Simulation summary

additional F atom in a-Ti37Al27C36, in one simulation cell, at the energetically most favorable site, 1.77, 1.81 and 2.56 Å from neighboring Al atoms by r²SCAN (remark: a learned potential made the glass) => frequency of the lowest of three localized F vibrations with the host held fixed 197 cm⁻¹, F vibrational frequency (host atoms fixed, middle of three modes) 338 cm⁻¹, vibrational frequency ν_max of F (highest of 3 modes, fixed host) 516 cm⁻¹
the gas-phase reaction WF4 + NH3 → WF3(NH2) + HF by CCSD(T)//PBE0-D3(BJ) (remark: not checked against measurements; the barrier from the reactants' complex may be much higher) => Δ‡H (one step, 298 K, from separated reactants) 65.7 kJ mol⁻¹
a free-standing (-111) film of 5 cation layers cut from monoclinic (P21/c) ZrO2, at +3% biaxial strain, bare by LDA on r²SCAN+rVV10 geometries (remark: not checked against measurements) => surface energy σ (mean of both faces, relative to the equally strained crystal) 1.40 J m⁻², energy with respect to strain-free monoclinic bulk (P21/c) 526.4 meV per cation, energy of the corresponding bulk at the same strain with respect to unstrained monoclinic (P21/c) bulk 115.5 meV per cation, magnitude of the vacuum-level step across the film 0.00 eV
gaseous SnEt, name: ethyltin by ωB97X-D3(BJ) => center–ligand internuclear distance R(Sn–C) 2.182 angstrom
gaseous ZnH(SiH3)⁺, doublet, cation of: hydrido(silyl)zinc by ωB97X-D3(BJ) => zero-point energy 0.776 eV, lowest vibrational frequency in the harmonic approximation 195 cm⁻¹, maximum harmonic vibrational wavenumber 2327 cm⁻¹
a-InGaZnO4 model prepared by cooling at 270 K/ps, O atom (bonded to 2 Ga and 1 Zn; 3.02 Å from the defect) at an O vacancy holding one H (charge +1; as H on metal; the missing O was bonded to 2 In and 2 Ga; nearest metals Ga at 1.8 Å, In at 2.1 Å, Ga at 2.3 Å, In at 2.5 Å and In at 3.6 Å) by LAK on r²SCAN geometries (remark: such values missed their lab check; a learned potential made the glass) => ¹⁷O quadrupole coupling C_Q (eQV_zz/h) 4.80 MHz
hydroxylated α-cristobalite SiO2(101) (single silanols, 4.9 OH/nm²), O atom (in C8H19N2OW; bonded to H and W; accepting an H bond from O, donating an H bond to O) of the adsorbed product of the step O-W(NtBu)2(NMe2)* + H2O → O-W(NtBu)2(OH)* + HNMe2 (earlier: W(NtBu)2(NMe2)2 binds at O-H and loses NMe2 as HNMe2), adsorbed at a surface density of 0.61 × 10¹⁴ per cm² by r²SCAN on r²SCAN+rVV10 geometries (remark: the product may have lower forms) => ground-state Bader charge of O -1.22 e, net Bader charge of the core-ionized oxygen atom, core-hole charge included -0.80 e, change in adsorbate Bader electron population from the ground state to the core-hole state (overestimates electron transfer) 0.15
thermal atomic layer deposition of iridium from [Ir(C2H4)2(acac)] and O3 on the Ir(111) surface, doses: 10 Pa for 2 s then 100 Pa for 10 s, with 5 s purges, acac: acetylacetonate by a mean-field microkinetic model on r²SCAN+rVV10//rev-vdW-DF2 (worse than guessing on published processes) (remark: this model missed its lab check; the model has no sink for the precursor's carbon, so any that stays limits growth; saturation is unsure, as dense layers rebuild the surface; self-limited growth) => net growth per cycle of iridium at a deposition temperature of 200 °C 1.7 atoms/nm², net growth per cycle of iridium at a deposition temperature of 300 °C 1.9 atoms/nm², net growth per cycle of iridium at a deposition temperature of 400 °C 2.3 atoms/nm²
niobium trialuminide (NbAl3) [I4/mmm, tetragonal], D022 structure, in tension along [110], other stresses relaxed by r²SCAN => separation of the niobium–aluminum neighbours most extended by the load at 12.5% applied tensile strain 3.048 angstrom, separation of the niobium–aluminum neighbours most extended by the load at 15% applied tensile strain 3.116 angstrom, separation of the niobium–aluminum neighbours most extended by the load at 17.5% applied tensile strain 3.184 angstrom, separation of the niobium–aluminum neighbours most extended by the load at 20% applied tensile strain 3.252 angstrom, separation of the niobium–aluminum neighbours most extended by the load at 22.5% applied tensile strain 3.319 angstrom, separation of the niobium–aluminum neighbours most extended by the load at 25% applied tensile strain 3.387 angstrom
single potassium adatom on suspended monolayer WS2 (1H polytype) without defects, at the site where it adsorbs by r²SCAN+rVV10 (remark: the spin state depends on the k-mesh) => Hirshfeld moment on K 0.00 Bohr magnetons, total spin moment of the cell 1 Bohr magnetons
amorphous indium gallium zinc oxide with an atomic ratio of In:Ga:Zn = 2:2:1, Zn atom (bonded to 4 O at 1.95 to 2.01 Å), quenched structure 7, no defects by r²SCAN (remark: such values missed their lab check; a learned potential made the glass; the sign means little, as η is near 1) => C_Q (e²qQ/h) of ⁶⁷Zn -11.8 MHz, quadrupole asymmetry parameter η 0.91
clean Si(001)-2×1 with a single C atom immediately beneath the site, reaction PH3(g) → PH2* + H* (dissociative adsorption) at the two atoms of one dimer (bare Si and bare Si), 2.36 nm² slab cell by transition-state theory on RPBE//r²SCAN+rVV10 (remark: r2SCAN+rVV10 missed its lab check on barriers; the adsorbed state is at another site) => log k (base 10, s⁻¹) referenced to the adsorbed state, T = 400 °C 7.5, log k (base 10, s⁻¹) referenced to the adsorbed state, T = 600 °C 8.6, log k (base 10, s⁻¹) referenced to the adsorbed state, T = 800 °C 9.2, log k (base 10, s⁻¹) referenced to the adsorbed state, T = 1000 °C 9.7
the second intermediate in the aqueous cleavage of the Si-O bond of Si(OH)3-OAs(OH)2 (a cluster model of arsenic-doped oxide) by H3PO4, 3 further explicit waters, etchant at 1 mol/L, associative path; at this point: adduct by ωB97M-V/SMD//B3LYP-D4 => Wiberg index of the scissile Si–O bond to the leaving group 0.37, IAO net charge q(Si) of the central atom 1.88 e, charge of the departing O atom in the intrinsic atomic orbital basis -0.77 e
gas-phase dissociative ionization e⁻ + ZrF4(PMe3) → ZrF3(PMe3)⁺ + F + 2 e⁻ by r²SCAN-D4//ωB97X-D3(BJ) (remark: not checked against measurements) => thermochemical reaction threshold ΔE(0 K) 12.11 eV
bare Mo(110), surface Mo atom (bonded to 10 Mo, and to 3 C of the adsorbate; 0.1 Å above the adsorbate-free surface's top heavy atom) beside the adsorbed product of the step RuCp2 → Ru(C5H5)* + C5H5*, coverage 0.89 per nm² by r²SCAN ΔSCF on r²SCAN+rVV10 geometries (remark: its lab check passed, but had no case like this; the product may have lower forms) => binding energy of the Mo 3d5/2 photoemission line (zero at the Fermi level, calibrated using one measured line) 227.78 eV, molybdenum 3d5/2 core-electron binding energy shift (ΔCEBE) from the same level in the substrate -0.12 eV, Mo 3d5/2 BE shift from the substrate line (initial-state part only) -0.03 eV, core-hole screening contribution to the Mo 3d5/2 BE shift relative to the substrate signal -0.09 eV
AlN(0001) with NH2 (θ = 3/4) and NH3 (θ = 1/4) coadsorbed on separate top-layer Al atoms, intact adsorbed AlMe2Cl, adsorbed at a surface density of 1.00 × 10¹⁴ per cm² by r²SCAN on r²SCAN+rVV10 geometries (remark: the slab has an unscreened polarization field) => E_vac(with adsorbate) − E_vac(without adsorbate) 1.52 eV
R3m InGaZnO4 with 25% of the In atoms replaced by Ce (3.1×10²¹ cm⁻³), non-SOC calculation, crystal with distinct Ga and Zn layers, ordered array of charge-neutral dopants, undoped lattice constants from r2SCAN by TASK on r²SCAN geometries (remark: the same calculation in HSE06 missed its lab check; dopant states pin the Fermi level, so the carrier count is an estimate) => Fermi energy referenced to the VBM 3.565 eV, increase in the optical gap ΔEg,opt 0.900 eV
surface reaction Hf(NH3)Cl4_ads → Hf(NH2)Cl4_ads + H_ads on HfN(100), Hf/N termination by rev-vdW-DF2 (remark: this method puts whole depositions too far uphill; the program warned about an electronic state) => reaction energy E_rxn, non-interacting separate adsorbates -0.52 eV
one Bi atom on unsupported monolayer h-BN with a four-atom pore (one N and its three neighbours missing), activated state for permeation through the membrane by r²SCAN+rVV10 => distance of the atom from the monolayer mid-plane 0.02 angstrom, QB(Bi) 1.70 e, Hirshfeld moment on Bi 0.03 Bohr magnetons, total spin moment of the cell 1 Bohr magnetons, shortest Bi-N distance 2.09 angstrom, E_def(sheet) 0.94 eV
gas-phase ligand-exchange reaction NbBr5 + AlH3 → NbHBr4 + AlH2Br by transition-state theory with Eckart tunneling on ωB97M-V//ωB97X-D3(BJ) (remark: not checked against measurements; in ωB97M-V at 300 °C it's limited by collisions, so only an upper bound; overstated, as the saddle lies below the reactants) => log10 P_rxn (per collision, T = 100 °C, high-pressure limit) 0.0, log10 P_rxn (per collision, T = 200 °C, high-pressure limit) 0.0, log10 P_rxn (per collision, T = 300 °C, high-pressure limit) 0.0, log10 P_rxn (per collision, T = 400 °C, high-pressure limit) 0.0
amorphous Al2O3 on the (001) surface of SnO, Al atom (bonded to 4 O at 1.74 to 1.78 Å; 6.4 Å into the amorphous Al2O3 from the interface) in a stack by r²SCAN ΔSCF on HSE06+D3(BJ) geometries (remark: atoms' shifts narrowly missed their lab check; one small model of the interface; the frozen core made Al's shifts 12% off in test molecules) => Al 2p XPS peak shift towards higher binding energy from the average position inside the amorphous Al2O3 -0.31 eV
gaseous Rh(OAc)2⁻, singlet, anion of: bis(acetato)rhodium by r²SCAN-D4//ωB97X-D3(BJ) => triplet energy relative to the singlet (without ZPE) 0.31 eV
breakdown of CCHCHCC already adsorbed on ruthenium (10-15) into CHCC* and CHC* by RPBE//rev-vdW-DF2 (remark: not checked against measurements) => reaction energy E_rxn, non-interacting separate adsorbates -0.07 eV
amorphous In-Ga-Zn oxide (In:Ga:Zn = 1:3:2), O atom (bonded to 3 Ga at 1.84 to 2.08 Å), defect-free, quenched sample 7 by r²SCAN with semicore states (remark: such values missed their lab check; a learned potential made the glass) => ¹⁷O quadrupole coupling C_Q (eQV_zz/h) 5.12 MHz
gaseous Ga(SiH3)F2 by ωB97X-D3(BJ) => molecular dipole moment 3.57 D
the gas-phase reaction YCl2(NiPr2) → YCl2 + NiPr2 by ωB97M(2)//PBE0-D3(BJ) (remark: not checked against measurements) => bond dissociation energy at 298 K (as an enthalpy) 380.2 kJ mol⁻¹
C3H6NO3⁻ binding to [Ru(H2O)6]³⁺ in water to give [Ru(C3H6NO3)(H2O)4]²⁺ with release of 2 H2O, ligand, in any protonation state: L-serinate by ωB97M-V/SMD//B3LYP-D4 with 12 explicit outer waters (remark: this method missed its lab check; the method's mean absolute error on like measurements is 1.8 log units) => log stability constant (log₁₀ K) at 25 °C 13.0, standard Gibbs free energy of reaction at 25 °C -74.0 kJ mol⁻¹
tetragonal (P42/nmc) phase of ZrO2 doped with Ba on 6.25% of cation sites, with 3.12% of the O sites vacant for charge compensation, cell and ions relaxed to zero stress, single Zr30Ba2O62 SQS cell by r²SCAN (remark: the same calculation in r2SCAN+rVV10 missed its lab check; the tetragonal cell is distorted, and is tetragonal only on average) => relative energy with respect to the ferroelectric Pca2_1 phase -8.6 meV per formula unit
amorphous Na2Si2O5, reaction Si-O + H2O → Si-OH + H-O of one molecule with one Si-O bond, at one 1.56 Å bond picked as typical, with the attacked Si bonded to 4 O, and the leaving O to 1 Si and 3 Na at angles of 112°, 113° and 144° to the bond by r²SCAN+rVV10 (remark: a learned potential made the glass; other bonds change too; includes a lasting rearrangement of the glass) => ΔE_ZPE (free gas + empty glass → pre-reactive complex) 0.10 eV
the gas-phase silylation Mo(CH2CHCH2)Cp(CO)2 + SiH4 → Mo(CH2CHCH2)(SiH3)(CO)2 + CpH by ωB97M-V//ωB97X-D3(BJ) (ωB97X-V for some structures) (remark: not checked against measurements) => reaction enthalpy ΔHr (298 K) 235.9 kJ mol⁻¹, Gibbs free energy change for the reaction at 100 °C and 1 bar 215.2 kJ mol⁻¹, Gibbs free energy change for the reaction at 200 °C and 1 bar 209.5 kJ mol⁻¹, Gibbs free energy change for the reaction at 300 °C and 1 bar 203.6 kJ mol⁻¹, Gibbs free energy change for the reaction at 400 °C and 1 bar 197.7 kJ mol⁻¹
silicon (100)-(2×1) surface with one OH group and one hydrogen atom per dimer and the groups lined up on one side of the row, band of the antisymmetric deformation of CH3 bonded to C (mixed with the scissor of CH2 bonded to C and N; antisymmetric deformation of CH3 bonded to N; 7 modes per cell) at the reacting site after the step O-H* + Hf(NEtMe)4 → O-Hf(NEtMe)3* + HNEtMe, lateral cell size 1.2 nm² by GGA-PBEsol (remark: the product may have lower forms) => intensity-weighted ⟨ν̃_harm⟩ 1409 cm⁻¹
elementary step Al(CH3)2F* → Al(CH3)F* + CH3* on NiAl(110) with mixed Al/Ni termination by r²SCAN+rVV10//rev-vdW-DF2 (remark: this method puts whole depositions too far uphill) => reaction energy E_rxn, non-interacting separate adsorbates -0.14 eV